Computed values

When ThIrBi(110) in #216 (7.2 Å film) is calculated with HISS (remark: doubtful: the k-points may have missed a band edge, or a crossing of bands), the calculated direct band gap is 0.184 eV.
When the point defect N_O in pinchite (Hg₅O₄Cl₂) (1 in 16) is calculated with r2SCAN meta-GGA, the calculated largest energy gap near the Fermi level is 0.636 eV and the calculated HOMO-LUMO gap is 0.636 eV.
When Ti₃VC₂P₂(112̄0) in #156 (7.8 Å film) is calculated with r2SCAN meta-GGA, the ⟨dNN⟩ is 2.127 Å, the height difference between the highest and lowest nuclei in the film is 6.941 Å and the closest atom–atom distance is 1.949 Å.
We ran GGA-PBEsol on VMo₂(010) in #63 (13.0 Å film) and found that its D(E) averaged from about 0.2 eV below to about 0.2 eV above EF is 0.723 states/eV per atom.
We ran r2SCAN meta-GGA on NbV₅Ni₂ in #115 and found that its transverse sound velocity vt of the polycrystalline aggregate is 3.627 km/s and its elastic Debye temperature θD is 511.3 K.
When Ag₅Cu in #164 is calculated with HSE06 hybrid DFT, the D(E) averaged from about 0.4 eV below to about 0.4 eV above EF is 0.215 states/eV per atom.
We ran rMS-RPBEl on Hf4GePN2 in P-6m2 and found that its D(E) averaged from about 0.4 eV below to about 0.4 eV above EF is 0.322 states/eV per atom.
When the point defect La_Ba (14-fold site) in Ba₄SrInAl₅ in #187 (1 in 12) is calculated with optB88-vdW, the D(E) averaged from about 0.4 eV below to about 0.4 eV above EF is 0.647 states/eV per atom.
When ZrNbMn2 in Fm-3m is calculated with GGA-PBEsol, the elastic stiffness constant C12 is 111.5 GPa, the elastic stiffness constant C44 is 44.80 GPa, the highest spin magnetic moment among all atomic sites is 0.304 μ_B, the ν (Hill average) is 0.342, the isotropic aggregate VP is 5.902 km/s and the transverse sound velocity vt of the polycrystalline aggregate is 2.889 km/s.
We ran optPBE-vdW on the point defect Ga_Si (next to 3 Ge, 3 Mo, 2 Si and 2 Ta) in TaMo₃Ge₄Si₄ in #6 (1 in 8) (remark: doubtful: it includes the strain energy of another functional's geometry) and found that its energy of substitution is 0.68 eV.
We ran HSE03 on the (10-10) surface of Ba2Al in P-62m (22.7 Å film) and found that its calculated energy gap is 0.00 eV.
When Mn₂CoAl(110) in #99 (8.0 Å film) is calculated with SevenNet-l3i5 (machine-learned potential), the E_surf is 1.72 J/m².
When HfNb₄N₅ in #87 is calculated with SevenNet-l3i5 (machine-learned potential), the elastic stiffness constant C44 is 79.51 GPa, the ν (Hill average) is 0.353, the isotropic aggregate VP is 6.678 km/s, the transverse sound velocity vt of the polycrystalline aggregate is 3.182 km/s and the elastic Debye temperature θD is 476.1 K.
When Sc substituting for Zr in CaZrCu2 in P4/mmm (1 in 8) is calculated with r2SCAN meta-GGA, the energy of substitution is -0.48 eV.
We ran MS-B86bl on the point defect Niᵢ (q = 0) in SrMoNiP₂ in #119 (25-atom cell, from the pure elements) (remark: doubtful: it includes the strain energy of another functional's geometry) and found that its formation energy is 1.37 eV.
We ran HSE06 hybrid DFT on body-centered cubic vanadium metal and found that its D(E) averaged from about 0.2 eV below to about 0.2 eV above EF is 1.323 states/eV per atom and its mean magnitude of the group velocity on the Fermi surface is 5.204 10⁵ m/s.
We ran r2SCAN meta-GGA on the point defect Si_Al in Ti₂AlN MAX phase (1 in 8) and found that its energy of substitution is -0.07 eV.
We ran DFT-LDA on the point defect Pd_Si in Zr₂Si (dizirconium silicide) in #140 (1 in 8) and found that its D(E) averaged from about 0.4 eV below to about 0.4 eV above EF is 0.766 states/eV per atom.
We ran BEEF-vdW on the point defect Hf_Sc (q = 0) in CaScHf₂N₄ in #74 (32-atom cell) and found that its D(E) averaged from about 0.4 eV below to about 0.4 eV above EF is 0.191 states/eV per atom.
When Hf2NbAl in Cmcm is calculated with WC, the D(E) averaged from about 0.2 eV below to about 0.2 eV above EF is 0.819 states/eV per atom.
When LaZnSi in #119 is calculated with r2SCAN meta-GGA, the lattice constant a is 4.292 Å, the c-axis lattice parameter is 14.58 Å, the density is 5.747 g/cm³, the ⟨dNN⟩ is 2.696 Å and the closest atom–atom distance is 2.383 Å.
We ran HSE06 hybrid DFT on LaInOSe₂(100) in #129 (6.1 Å film) and found that its calculated direct band gap is 1.713 eV.
We ran r2SCAN-L on TiMo₃W₂PtAl in #6 and found that its atomic volume is 15.6 Å^3/atom.
We ran DFT-LDA on NaCu₃ZrTeSeS₂ in #8 and found that its formation enthalpy is -0.74 eV per atom.
We ran GGA-PBEsol on LaTiSb₂ in #129 and found that its D(E) averaged from about 0.4 eV below to about 0.4 eV above EF is 0.750 states/eV per atom.
When the point defect Ta_Co (q = 0) in Ti₂Ta₂Co in #139 (25-atom cell) is calculated with GGA-PBEsol, the average outward relaxation of the first-neighbor shell around the defect is 0.097 Å and the maximum displacement of a host atom from its unrelaxed position is 0.130 Å.
When perovskite lanthanum titanium trioxide in #62 is calculated with PBEsol+DMFT, the largest lasting magnetic moment of any d shell in the paramagnetic regime is 0.430 μ_B and the largest instantaneous d-shell magnetic moment is 1.349 μ_B.
We ran r2SCAN meta-GGA on a (100) surface slab of Sr₂Ni₃ (about 8 Å thick, with Ca for the outermost Sr) (remark: doubtful: the cells may be in different spin or electronic states, so their differences needn't come from the stated change) and found that its D(E) averaged from about 0.2 eV below to about 0.2 eV above EF is 0.535 states/eV per atom.
When TeSe(010) in #19 (13.1 Å film) is calculated with r2SCAN meta-GGA (remark: doubtful: it includes the strain energy of another functional's geometry), the E_surf is 0.10 J/m².
When the point defect Ti_Al (q = 0) in D019 titanium trialuminide (48-atom cell) is calculated with r2SCAN meta-GGA, the average outward relaxation of the first-neighbor shell around the defect is -0.005 Å and the maximum displacement of a host atom from its unrelaxed position is 0.088 Å.
When Co₂Ni₃Cu(0001) in #164 (12.1 Å film) is calculated with r2SCAN meta-GGA, the workfunction is 4.75 eV.
We ran r2SCAN+rVV10 on Pb₃Sn₂SeTe₄(110) in #139 (6.3 Å film) and found that its E_surf is 0.27 J/m².